DFT results

PBEsol at r2SCAN's lattice predicts that the Au_Si-O_i complex in diamond cubic Si (No. 227) (charge 0, Cs symmetry, local vibrational mode: the highest of 2, an asymmetric Si-O-Si stretch) has a harmonic frequency calculated in the 64-atom host supercell with one k-point of 1044 cm^-1.
PBEsol at r2SCAN's lattice predicts that the Zr_Si-H_i complex in alpha-quartz SiO2 (No. 154) (charge -1, C1 symmetry, local vibrational mode: the 2nd highest of 4) has a harmonic frequency calculated in the 72-atom host supercell with one k-point of 1437 cm^-1.